Compound, Space group, Theory, Remark, Highest optical phonon frequency at Γ [cm^-1]
TiGeWO6, P1, r2SCANh, without LO-TO splitting, 961
hexagonal NaGeBO3, "P63, #173", HSE, without LO-TO splitting, 1249